Computed values

- LiGa₂SnSb (P-4m2): DFT-r2SCAN volume 24.3 Å³ per atom
- LaYIn₂Bi₂Sb₂ (Pm): r2SCAN+rVV10 volume 29.3 Å³ per atom